First-principles data

| Compound | Space group | Case | Theory | Result |
|---|---|---|---|---|
| Ba4Bi2O | I4mm | - | HSE06 | theoretical energy gap 1.1 eV |
| Hf5Sn3C | P63/mcm | (11-22) surface | r²SCAN | work function 3.9 eV |
| ScSbS3 | Pnma | - | HSE06+D3 | theoretical energy gap 2.0 eV |
| Sc5SbTe5 | Cm | - | r²SCAN | theoretical density 5.42 g cm⁻³; E_hull (compound itself excluded from the hull) 34 meV per atom; cohesion energy 4.45 eV per atom; D(E_F) 0.47 per eV per atom |